We ran HSE06 hybrid DFT on the nitrogen vacancy with an added hydrogen atom near the interface of Si3N4 deposited on the polar faces of GaN (Si3N4/GaN interface #1 (Ga-polar, (0001)), 3.4 Å on the amorphous Si3N4 side) (remark: one site in one model; the passivant doesn't stay bonded at the defect; its depth differs with its charge; this method missed its lab check) and found that its A_iso(29Si) of the atom with the highest spin population, q = +1 is -873.2 MHz.
When a near-interfacial germanium vacancy in a SiO2/Si0.5Ge0.5 heterostructure ((001) orientation, Si0.5Ge0.5 strained to match Si) (depth in Si0.5Ge0.5 = 3.3 Å relative to interface 2, first-shell neighbours 2×Ge, 2×Si) is calculated with HSE06 hybrid DFT (remark: one site in one model; this method missed its lab check), the A_iso(29Si) of the atom with the highest spin population, q = +1 is -191.5 MHz.
When an O vacancy with added H near the interface of SiO2 on the polar faces of GaN (1.4 Å into the amorphous SiO2 from interface 2, the N face, (000-1), of GaN against SiO2) is calculated with HSE06 hybrid DFT (remark: one site in one model; the passivant doesn't stay bonded at the defect; this method missed its lab check), the A_iso(29Si) of the atom with the highest spin population, q = +2 is -697.3 MHz.
When interstitial Si near the interface of SiO2 on Si(001) (model 3) (in a-SiO2, 2.3 Å from interface 1, nearest neighbours 2 O + 2 Si (q = +2) and 3 Si (q = -2)) is calculated with HSE06 hybrid DFT (remark: one site in one model; its depth differs with its charge; this method missed its lab check), the A_iso(29Si) of the atom with the highest spin population, q = -1 is -56.3 MHz.
We ran HSE06 hybrid DFT on the H interstitial near the Al2O3/4H-SiC(0001) interface (2.5 Å into the 4H-SiC from interface 2, the C face, (000-1), of 4H-SiC against Al2O3, bonded to 1 C + 1 Si at charge +1, bonded to 1 C at charge -1) (remark: one site in one model; this method missed its lab check) and found that its A_iso(29Si) of the atom with the highest spin population, q = 0 is -283.9 MHz.
When interstitial O near the SiO2/Si0.75Ge0.25(110) interface, with Si0.75Ge0.25 strained to match Si (0.3 Å into the Si0.75Ge0.25 from interface 1, 2 Si neighbours at charge 0, 2 Si at charge -2) is calculated with HSE06 hybrid DFT (remark: one site in one model; its rebonding leaves an atom further out short of a bond; this method missed its lab check), the A_iso(29Si) of the atom with the highest spin population, q = -1 is -121.5 MHz.
We ran HSE06 hybrid DFT on a V_O–F pair near the monoclinic HfO2(001)/amorphous SiO2 heterointerface (2.0 Å deep in a-SiO2, measured from interface 1) (remark: one site in one model; the passivant doesn't stay bonded at the defect; this method missed its lab check) and found that its A_iso(29Si) of the atom with the highest spin population, q = 0 is -1378.1 MHz.
We ran HSE06 hybrid DFT on interstitial O near the interface of Hf0.5Zr0.5O2/SiO2 on Si(001) (0.6 Å into the Si from interface 1, the upper (001) face of Si against SiO2, bonded to 2 Si at charge 0, bonded to 2 Si at charge -2) (remark: one site in one model; its rebonding leaves an atom further out short of a bond; its depth differs with its charge; this method missed its lab check) and found that its A_iso(29Si) of the atom with the highest spin population, q = -1 is -259.1 MHz.
When La on Si's site near the interface of Si4O5N2 on Si(001) (1.5 Å into the amorphous Si4O5N2 from interface 2, at a site bonded to 1 N + 3 O) is calculated with HSE06 hybrid DFT (remark: one site in one model; this method missed its lab check), the A_iso(29Si) of the atom with the highest spin population, q = 0 is -456.1 MHz.
We ran HSE06 hybrid DFT on an O-containing N vacancy near the interface of a SiO2 layer on Si3N4 (1.8 Å deep in a-Si3N4, measured from interface 1) (remark: one site in one model; this method missed its lab check) and found that its A_iso(29Si) of the atom with the highest spin population, q = 0 is -808.9 MHz.
When a Si vacancy near the interface of HfSiO4 on Si(001) (3.1 Å into the Si from interface 1, the upper (001) face of Si against HfSiO4, at a site bonded to 4 Si) is calculated with HSE06 hybrid DFT (remark: one site in one model; the defect moves or rebonds away from this site; this method missed its lab check), the A_iso(29Si) of the atom with the highest spin population, q = -1 is -149.7 MHz.
We ran HSE06 hybrid DFT on O-vacancy defect near the interface of an amorphous La2O3 film on amorphous SiO2 (within a-SiO2, 4.6 Å beyond interface 2, first shell of 2 Si) (remark: one site in one model; this method missed its lab check) and found that its A_iso(29Si) of the atom with the highest spin population, q = -1 is -791.2 MHz.